Calculated properties

| Formula | Space group | System | Method | Result |
|---|---|---|---|---|
| MoW4C5 | P-6m2, hexagonal | - | HSEsol | near-Fermi-level density of states (DOS, window half-width ≈ 0.2 eV) 0.105 states/eV per atom |
| MoB2 | I41/amd | - | vdW-DF3-opt2 | near-Fermi-level density of states (DOS, window half-width ≈ 0.2 eV) 0.438 states/eV per atom |
| NiPdGe | P4/nmm, tetragonal | (110)-plane biaxial strain: +1.5% | MGGAC | near-Fermi-level density of states (DOS, window half-width ≈ 0.2 eV) 0.176 states/eV per atom |
| InZr2N | R-3m, rhombohedral | - | HSE06 hybrid DFT | near-Fermi-level density of states (DOS, window half-width ≈ 0.2 eV) 0.359 states/eV per atom; mean magnitude of the group velocity on the Fermi surface 4.564 10⁵ m/s |
| A15 SnNb3 | - | -0.8% strain applied along the [001] axis | DFT (PBEsol) | near-Fermi-level density of states (DOS, window half-width ≈ 0.2 eV) 1.379 states/eV per atom; E_strain -0.772 meV atom⁻¹; uniaxial stress σ (positive in tension) -0.477 GPa |
| Ti5Si | R32, rhombohedral | - | r2SCAN meta-GGA | near-Fermi-level density of states (DOS, window half-width ≈ 0.2 eV) 0.799 states/eV per atom |
| Mn2CaP2 | P-3m1, trigonal | - | LDA+U | near-Fermi-level density of states (DOS, window half-width ≈ 0.2 eV) 0.855 states/eV per atom; DOS spin polarization near E_F -12.12 %; largest single-site spin moment (m_max) 1.400 μ_B |
| Mn2B2Si | Cmmm, orthorhombic | - | WC | near-Fermi-level density of states (DOS, window half-width ≈ 0.2 eV) 0.470 states/eV per atom |
| MnCr3Hf2 | R-3m, rhombohedral | - | vdW-DF3-opt1 | near-Fermi-level density of states (DOS, window half-width ≈ 0.2 eV) 0.699 states/eV per atom |
| Ag3Cd2 | Immm, orthorhombic | - | r2SCAN meta-GGA | near-Fermi-level density of states (DOS, window half-width ≈ 0.2 eV) 0.263 states/eV per atom |
| Cu3Au-type Ir3Ti | - | biaxially strained by +2% in the (111) plane, cell otherwise fixed | DFT (PBEsol) | near-Fermi-level density of states (DOS, window half-width ≈ 0.2 eV) 0.718 states/eV per atom; mean magnitude of the group velocity on the Fermi surface 4.630 10⁵ m/s; E_strain 27.06 meV atom⁻¹; mean in-plane normal stress in the tension-positive convention 14.48 GPa |
| SnPtZn | F-43m, cubic | fixed MgPtSn cell | HSE06 hybrid DFT | near-Fermi-level density of states (DOS, window half-width ≈ 0.2 eV) 0.344 states/eV per atom; mean magnitude of the group velocity on the Fermi surface 12.24 10⁵ m/s |
| AlWTiC | P-3m1, trigonal | - | HSE06 hybrid DFT | near-Fermi-level density of states (DOS, window half-width ≈ 0.2 eV) 0.235 states/eV per atom; G_H 136.5 GPa; Hill-averaged Young's modulus 327.2 GPa; second-order elastic constant C11 339.3 GPa; second-order elastic constant C12 64.16 GPa; second-order elastic constant C13 121.9 GPa |
| CuSi | Pm-3m, cubic | - | rSCAN | near-Fermi-level density of states (DOS, window half-width ≈ 0.2 eV) 0.374 states/eV per atom; mean magnitude of the group velocity on the Fermi surface 12.26 10⁵ m/s |
| V3Te | Pm-3n, cubic | - | DFT (PBEsol) | near-Fermi-level density of states (DOS, window half-width ≈ 0.2 eV) 0.658 states/eV per atom; G_H 109.1 GPa; Hill-averaged Young's modulus 275.8 GPa; second-order elastic constant C11 365.0 GPa; second-order elastic constant C12 110.2 GPa; second-order elastic constant C44 98.31 GPa |
| Cu3Ca2Sb | R-3m, rhombohedral | - | PBEsol+SOC | near-Fermi-level density of states (DOS, window half-width ≈ 0.2 eV) 0.478 states/eV per atom |
| NiYB2 | Amm2, orthorhombic | uniaxial [100] strain of +2.25%, laterally clamped | HSEsol | near-Fermi-level density of states (DOS, window half-width ≈ 0.2 eV) 0.342 states/eV per atom; mean magnitude of the group velocity on the Fermi surface 4.026 10⁵ m/s; E_strain 4.317 meV atom⁻¹; uniaxial stress σ (positive in tension) 4.493 GPa |
| PdIn | Pm-3m | -0.8% uniaxial strain along [110] | DFT-LDA | near-Fermi-level density of states (DOS, window half-width ≈ 0.2 eV) 0.344 states/eV per atom; mean magnitude of the group velocity on the Fermi surface 10.10 10⁵ m/s; E_strain 0.194 meV atom⁻¹; uniaxial stress σ (positive in tension) -0.694 GPa |
| SnZnCuRu | F-43m, cubic | - | DFT (PBEsol) | near-Fermi-level density of states (DOS, window half-width ≈ 0.2 eV) 0.517 states/eV per atom; mean magnitude of the group velocity on the Fermi surface 5.929 10⁵ m/s |
| Ni2ZrMg | Amm2, orthorhombic | - | vdW-DF3-opt1 | near-Fermi-level density of states (DOS, window half-width ≈ 0.2 eV) 0.707 states/eV per atom |
| Sc6Zn2O | Fm-3m, cubic | - | MS0 | near-Fermi-level density of states (DOS, window half-width ≈ 0.2 eV) 0.894 states/eV per atom |
| Mo2ZrSiC4 | P3m1, trigonal | (10-10)-plane biaxial strain: +1% | r2SCAN-L | near-Fermi-level density of states (DOS, window half-width ≈ 0.2 eV) 0.339 states/eV per atom |
| Sb3GaN2As2 | Cmm2, orthorhombic | fixed In3GaN2As2 cell | N12 | near-Fermi-level density of states (DOS, window half-width ≈ 0.2 eV) 0.316 states/eV per atom |
| Hf2Te | I4/mmm | - | AM05 | near-Fermi-level density of states (DOS, window half-width ≈ 0.2 eV) 0.726 states/eV per atom; mean magnitude of the group velocity on the Fermi surface 4.816 10⁵ m/s |